DFT results

HSE06-D3(BJ)//r2SCAN+rVV10 predicts that the reaction [C2H3O2]* + Hf(NO3)4 → NO3* + [C2H3O2]Hf(NO3)3* at a full inhibitor layer of acetic acid (bound by AcOH + OH* → C2H3O2* + H2O; 6.7 per nm²), less one molecule per cell, on amorphous HfO2 with 6.7 OH/nm² (1.19 nm² cell) (remark: not checked against measurements; one patch of a glass that a learned potential made) has a reaction energy (from the separated reactants to the adsorbed products) of -0.43 eV.